{"compound": "Mg2ScHf3N6", "space_group": "C2/m, No. 12", "method": "r2SCAN", "G-modulus [GPa]": 163, "E-modulus [GPa]": 391, "Poisson's ratio ν": 0.20, "mass per unit volume [g/cm^3]": 8.75, "incompressibility K [GPa]": 215, "universal anisotropy factor AU": 0.14}
{"compound": "RhPd3Si2", "space_group": "Pmc21", "method": "r2SCAN", "G-modulus [GPa]": 56.1, "E-modulus [GPa]": 153, "Poisson's ratio ν": 0.37, "mass per unit volume [g/cm^3]": 9.54, "incompressibility K [GPa]": 193, "universal anisotropy factor AU": 1.3}
{"compound": "Hf2ZrNiPt2Al3", "space_group": "Amm2", "method": "r2SCAN", "G-modulus [GPa]": 82.5, "E-modulus [GPa]": 212, "Poisson's ratio ν": 0.29, "mass per unit volume [g/cm^3]": 10.7, "incompressibility K [GPa]": 167, "universal anisotropy factor AU": 0.57}
{"compound": "MgAg5Al2", "space_group": "I4/mmm, No. 139", "method": "r2SCAN", "G-modulus [GPa]": 30.9, "E-modulus [GPa]": 84.1, "Poisson's ratio ν": 0.36, "mass per unit volume [g/cm^3]": 7.65, "incompressibility K [GPa]": 101, "universal anisotropy factor AU": 8.5}
{"compound": "Mg3Rh2Cu", "space_group": "Cmmm, No. 65", "method": "r2SCAN", "G-modulus [GPa]": 60.2, "E-modulus [GPa]": 153, "Poisson's ratio ν": 0.27, "mass per unit volume [g/cm^3]": 6.41, "incompressibility K [GPa]": 111, "universal anisotropy factor AU": 0.44}
{"compound": "SrLaGa2", "space_group": "Amm2, No. 38", "method": "r2SCAN", "G-modulus [GPa]": 24.3, "E-modulus [GPa]": 60.7, "Poisson's ratio ν": 0.25, "mass per unit volume [g/cm^3]": 5.16, "incompressibility K [GPa]": 39.3, "universal anisotropy factor AU": 0.81}
{"compound": "CaLaPdAu", "space_group": "F-43m, No. 216", "method": "r2SCAN", "G-modulus [GPa]": 23.0, "E-modulus [GPa]": 61.9, "Poisson's ratio ν": 0.35, "mass per unit volume [g/cm^3]": 8.26, "incompressibility K [GPa]": 68.4, "universal anisotropy factor AU": 0.04}
{"compound": "ZrTiZnIn", "space_group": "P4mm, No. 99", "method": "r2SCAN", "G-modulus [GPa]": 54.2, "E-modulus [GPa]": 138, "Poisson's ratio ν": 0.28, "mass per unit volume [g/cm^3]": 7.06, "incompressibility K [GPa]": 103, "universal anisotropy factor AU": 0.76}